Computed values

Task: estimate the r2SCAN+rVV10 result for K2Ac2PaTe6 (No. 12).
Answer: E_form -1.5 eV per atom